DFT results

Al2CTe (#160), H(i)^{0} defect, 28-atom cell by DFT (PBEsol) => largest shift of a host atom 0.833 Å